DFT (r2SCAN) predicts that a Ge dangling bond (backed by two Si and one Ge) near the interface of SiO2 on relaxed Si0.75Ge0.25(001) (0.9 Å into the Si0.75Ge0.25 from interface 1) (remark: one site in one model; shallow levels aren't counted) has a thermodynamically stable charge state for EF at the Si0.75Ge0.25 valence band maximum of 0.00 e and a stable charge q at the Si0.75Ge0.25 conduction-band edge Fermi level position of -1 e.